First-principles data

formula, system, theory, remark, result
Sc-substituted polar orthorhombic ZrO2 with Sc on 6.25% of cation sites and 1.56% of the O sites vacant to compensate it, "(001)-oriented film, ε = +1% (biaxial), one Zr30Sc2O63 special quasirandom structure, monodomain, x1 along the long cell axis, x3 along P referenced to fluorite", r²SCAN+rVV10, not checked against measurements, piezoelectric constant e33 -1.74 C/m²; piezoelectric constant e31 -1.94 C/m²; piezoelectric constant e32 -1.81 C/m²; piezoelectric constant e15 -0.33 C/m²; piezoelectric constant e24 0.64 C/m²
polar orthorhombic (Pca21) HfO2 with In on 6.25% of the cation sites and compensating vacancies on 1.56% of the O sites, "stress-free, one quasi-random Hf30In2O63 cell, single domain, axis 1 the long one and 3 along the polarization as counted from fluorite", r²SCAN+rVV10, not checked against measurements, piezoelectric constant e33 -1.19 C/m²; piezoelectric constant e31 -1.38 C/m²; piezoelectric constant e32 -1.23 C/m²; piezoelectric constant e15 -0.14 C/m²; piezoelectric constant e24 0.60 C/m²
wurtzite Al0.67Sc0.33N alloyed with B at 8.33% of the cation sites, "(0001) film, biaxial strain ε = +1%, one Al28Sc16B4N48 quasirandom cell, no domain walls", DFT-LDA, not checked against measurements, "piezoelectric constant e33 3.12 C/m²; piezoelectric constant e31 -0.85 C/m²; piezoelectric constant e15 -0.19 C/m²; piezoelectric constant e31,f of a clamped film -3.40 C/m²"
"wurtzite AlN alloyed with Mg and Ti at 4.17% and 4.17% of the cation sites, respectively", "cell and ions relaxed to zero stress, one Al44Mg2Ti2N48 SQS cell, single ferroelectric domain", DFT (r2SCAN), not checked against measurements, "piezoelectric constant e33 1.56 C/m²; piezoelectric constant e31 -0.57 C/m²; piezoelectric constant e15 -0.28 C/m²; piezoelectric constant e31,f of a clamped film -1.05 C/m²"
yttrium-doped wurtzite ZnO (8.33% of the cation sites) with 4.17% compensating cation vacancies, "cell and ions relaxed to zero stress, one Zn42Y4O48 SQS cell, single ferroelectric domain", DFT (PBEsol), not checked against measurements; functionals disagree widely, piezoelectric constant e33 1.03 C/m²
wurtzite ZnO alloyed with Cd at 25% of the cation sites, "(0001) film, biaxial strain ε = +3%, one Zn36Cd12O48 quasirandom cell, no domain walls", DFT (r2SCAN), not checked against measurements, "piezoelectric constant e33 1.94 C/m²; piezoelectric constant e31 -0.43 C/m²; piezoelectric constant e15 -0.38 C/m²; piezoelectric constant e31,f of a clamped film -1.92 C/m²"
wurtzite AlN alloyed with In at 8.33% of the cation sites, "(0001) film, biaxial strain ε = +1%, one Al44In4N48 quasirandom cell, no domain walls", DFT (PBEsol), not checked against measurements, "piezoelectric constant e33 1.68 C/m²; piezoelectric constant e31 -0.57 C/m²; piezoelectric constant e15 -0.29 C/m²; piezoelectric constant e31,f of a clamped film -1.12 C/m²"
polar orthorhombic (Pca21) HfO2 with Ce on 6.25% of the cation sites, "stress-free, one quasi-random Hf30Ce2O64 cell, single domain, axis 1 the long one and 3 along the polarization as counted from fluorite", r²SCAN+rVV10, not checked against measurements, piezoelectric constant e33 -1.49 C/m²; piezoelectric constant e31 -1.55 C/m²; piezoelectric constant e32 -1.47 C/m²; piezoelectric constant e15 -0.20 C/m²; piezoelectric constant e24 0.64 C/m²
"Pca21-phase HfO2 in which Ce fills adjacent cation planes normal to b in turn, on 6.25% of the cation sites", "stress-free Hf30Ce2O64 cell, monodomain, 1 = long axis, 3 = polarization direction with fluorite as the nonpolar reference", DFT-LDA, not checked against measurements, piezoelectric constant e33 -1.66 C/m²; piezoelectric constant e31 -1.26 C/m²; piezoelectric constant e32 -1.40 C/m²; piezoelectric constant e15 -0.13 C/m²; piezoelectric constant e24 0.71 C/m²
wurtzite GaN alloyed with Gd at 8.33% of the cation sites, "(0001) film, biaxial strain ε = +3%, one Ga44Gd4N48 quasirandom cell, no domain walls", DFT (PBEsol), not checked against measurements, "piezoelectric constant e33 1.48 C/m²; piezoelectric constant e31 -0.23 C/m²; piezoelectric constant e15 -0.13 C/m²; piezoelectric constant e31,f of a clamped film -0.70 C/m²"
polar orthorhombic ZrO2 (space group Pca2_1) with 3.12% of the cations replaced by Sc and 1.56% of the anions replaced by F, "σ = 0, Zr31ScO63F SQS (one configuration), monodomain, direction 1 = longest axis, direction 3 = +P defined from the fluorite structure", hybrid DFT (HSE06), not checked against measurements, piezoelectric constant e33 -1.34 C/m²; piezoelectric constant e31 -1.98 C/m²; piezoelectric constant e32 -1.76 C/m²; piezoelectric constant e15 -0.34 C/m²; piezoelectric constant e24 0.61 C/m²
"wurtzite GaN alloyed with Mg and Si at 16.7% and 16.7% of the cation sites, respectively", "cell and ions relaxed to zero stress, one Ga32Mg8Si8N48 SQS cell, single ferroelectric domain", DFT (PBEsol), not checked against measurements, "piezoelectric constant e33 0.90 C/m²; piezoelectric constant e31 -0.45 C/m²; piezoelectric constant e15 -0.30 C/m²; piezoelectric constant e31,f of a clamped film -0.70 C/m²"
wurtzite AlN alloyed with Lu at 33.3% of the cation sites, "(0001) film, biaxial strain ε = -3%, one Al32Lu16N48 quasirandom cell, no domain walls", DFT (r2SCAN), not checked against measurements, "piezoelectric constant e33 1.25 C/m²; piezoelectric constant e31 -0.73 C/m²; piezoelectric constant e15 -0.56 C/m²; piezoelectric constant e31,f of a clamped film -1.29 C/m²"
polar Pca2₁ phase of ZrO2 with 6.25 cat.% C, "σ = 0, Zr30C2O64 SQS (one configuration), monodomain, direction 1 = longest axis, direction 3 = +P defined from the fluorite structure", hybrid DFT (HSE06), not checked against measurements, piezoelectric constant e33 -0.71 C/m²; piezoelectric constant e31 -1.66 C/m²; piezoelectric constant e32 -1.35 C/m²; piezoelectric constant e15 -0.28 C/m²; piezoelectric constant e24 0.47 C/m²
polar orthorhombic (Pca21) Hf0.5Zr0.5O2 with Ce on 12.5% of the cation sites, "(111) film at 0% biaxial strain, one quasi-random Hf14Zr14Ce4O64 cell, single domain, axis 1 the long one and 3 along the polarization as counted from fluorite", r²SCAN+rVV10, not checked against measurements, piezoelectric constant e33 -1.57 C/m²; piezoelectric constant e31 -1.46 C/m²; piezoelectric constant e32 -1.52 C/m²; piezoelectric constant e15 -0.16 C/m²; piezoelectric constant e24 0.69 C/m²
polar o-Hf0.5Zr0.5O2 co-doped on the cation sublattice with Sc (6.25%) and W (3.12%), "σ = 0, Zr15Hf14Sc2WO64 SQS (one configuration), monodomain, direction 1 = longest axis, direction 3 = +P defined from the fluorite structure", DFT (r2SCAN), not checked against measurements, piezoelectric constant e33 -1.50 C/m²; piezoelectric constant e31 -2.31 C/m²; piezoelectric constant e32 -1.78 C/m²; piezoelectric constant e15 -0.37 C/m²; piezoelectric constant e24 0.65 C/m²